{"compound": "near-interface oxygen vacancy in the a-HfO2/a-InGaZn4O7 stack with 2 Al substituted for 2 Hf next to the vacancy", "system": "0.2 Å deep in a-HfO2, measured from interface 1", "method": "HSE", "remark": "one site in one model; shallow levels aren't counted; includes a wider rearrangement of the stack", "equilibrium charge state over the entire bandgap of amorphous InGaZn4O7 [e]": 0.00}
{"compound": "O vacancy with 2 added F atoms near the amorphous Al2O3/amorphous InGaZn4O7 interface", "system": "0.4 Å deep in a-Al2O3, measured from interface 2", "method": "r²SCAN", "remark": "one site in one model; shallow levels aren't counted", "equilibrium charge state over the entire bandgap of amorphous InGaZn4O7 [e]": 0.00}